formula, symmetry, system, functional, remark, result
MgAl2O4 spinel, Fd-3m, "interstitial H, with the pure elements as reservoirs", HSE06, a lower state may be missing; not checked against measurements, ΔH_f (E_F = E_VBM + E_g/2) 1.44 eV; q minimizing the formation energy E_f(q) at E_F = E_g/2 above the VBM 1 e; energy of formation for net charge +1 with the electron chemical potential at the VBM -2.15 eV; energy of formation for net charge -1 with the electron chemical potential at the VBM 8.01 eV
wurtzite gallium mononitride, "P63mc, No. 186", "Ga antisite on the N site, net spin 2 μB at charge 0 and 1 μB at charge -1", HSE06, -, mass-weighted displacement ΔQ between charge states 0 and -1 1.83 amu^½ Å; maximum atomic displacement between charge states 0 and -1 0.11 Å
first intermediate in the aqueous cleavage of the Si-O bond of SiF2-O in the ring SiF2O(SiH2O)3 (a cluster model of SiO2) by HF, -, "3 further explicit waters, etchant at 1 mol/L, associative path; at this point: adduct", ωB97M-V/SMD//B3LYP-D4, -, Wiberg bond index of the Si–O bond to the leaving group 0.65; intrinsic atomic orbital partial charge on the central silicon atom 2.00 e; IAO charge on the leaving O -1.00 e
Mg in place of one Co atom 3.0 Å below the Co/Si-terminated CoSi(100) surface, -, -, r²SCAN+rVV10 on rescaled rev-vdW-DF2 geometries, the same calculation in rev-vdW-DF2 missed its lab check on pure metals; the slab may have a lower magnetic state, "seg. energy (ref. like site at depth 4.3 Å, negative favors this site) -0.48 eV"
amorphous HfO2 with 6.7 OH per nm², -, "reaction MoOF4 → MoOF3* + F*, 1.19 nm² cell", rev-vdW-DF2//r²SCAN+rVV10, not checked against measurements; one patch of a glass that a learned potential made; other bonds change too, ΔE_r for forming the adsorbed products from the non-interacting reactants -1.86 eV
anatase TiO2, I41/amd, "vacancy of Ti next to interstitial H, charge -3", r²SCAN, "such values missed their lab check, which had only other elements", "initial-state Ti 2p core-level binding energy shift relative to the pristine crystal for an atom 2.7 Å from the defect center -0.57 eV; initial-state Ti 2p core-level binding energy shift relative to the pristine crystal for an atom 2.8 Å from the defect center -0.75 eV; initial-state Ti 2p core-level binding energy shift relative to the pristine crystal for an atom 3.2 Å from the defect center -0.81 eV; titanium 2p initial-state core-level shift (CLS) in binding energy with respect to the pristine crystal, for the one atom with the lower value among 2 inequivalent types 3.3 Å from the center of the defect -0.71 eV; Ti 2p BE(defective) − BE(pristine), initial state only, single atom, higher-valued of 2 kinds of site at 3.3 Å from the defect centre -0.18 eV; initial-state Ti 2p core-level binding energy shift relative to the pristine crystal for an atom 3.4 Å from the defect center -0.45 eV"
gas-phase formation of Ti(CH3)F3 and Al(CH3)2F from TiF4 and Al(CH3)3 via ligand exchange, -, -, ωB97M-V//ωB97X-D3(BJ), not checked against measurements, singlet TS enthalpy at 298 K with respect to the isolated reactants (step 2 of 2) -48.7 kJ mol⁻¹
glassy GeS2, -, "reaction Ge-S + HF → Ge-F + H-S of one molecule with one Ge-S bond, at one 2.25 Å bond picked for a low transition state, with the attacked Ge bonded to 4 S, and the leaving S to 2 Ge at an angle of 104° to the bond", transition-state theory on r²SCAN+rVV10, "not checked against measurements; a learned potential made the glass; other bonds change too; the highest of 2 saddles; rough, as the saddle's unstable mode wasn't resolved; a higher saddle may lie on the way; no tunnelling or back reaction", "pre-exponential factor including the ZPE term at 25 °C (log10 of the value in s⁻¹) 12.5; log₁₀ of the elementary-step rate constant in s⁻¹ once the molecule has reached the bond, at 400 °C 11.1; pre-exponential factor including the ZPE term at 400 °C (log10 of the value in s⁻¹) 12.5; log₁₀ of the elementary-step rate constant in s⁻¹ once the molecule has reached the bond, at 900 °C 11.7; pre-exponential factor including the ZPE term at 900 °C (log10 of the value in s⁻¹) 12.5"
"clean Si(001)-2×1, with its top layer of Ge", -, "reaction GaCH3(g) → GaCH3* (adsorption of a growth species), 2.36 nm² cell", RPBE//r²SCAN+rVV10, not checked against measurements, adsorption energy (negative if bound) -1.29 eV
electron-attachment-induced fragmentation of vapor-phase MoO2F2 into MoOF2⁻ and neutral O, -, -, CCSD(T)//ωB97X-D3(BJ), not checked against measurements; some of this molecule's thresholds have a large triples correction, thermochemical threshold at 0 K 4.69 eV
clean GaAs(001) beta2(2x4), -, "reaction PH2C(CH3)3(g) → PHC(CH3)3* + H* (dissociative adsorption; PHC(CH3)3 goes to the Ga atom and H to the As atom) at a threefold atom at the trench's edge and the dimer atom that it bears (bare Ga and bare As), 2.55 nm² cell", HSE06-D3(BJ)//r²SCAN+rVV10, not checked against measurements, "adsorption energy before reaction (negative if bound) -1.60 eV; energy of reaction, from isolated reactants to product -0.93 eV"
β-carborundum, -, "C-site B, 3C polytype, charge +1, spin 1, about C3v symmetry, nucleus: Si with 3 C at 1.86 to 1.88 Å and 1 B at 2.02 Å, 2.02 Å from the atom with the most spin, mean of 3 alike", PBEsol on HSE06 geometries, the ground state is unsure; the isotropic part lacks core polarization, isotropic HFCC of ²⁹Si -4.08 MHz; ²⁹Si dipolar hyperfine coupling T (A∥ = a_iso + 2T) -7.17 MHz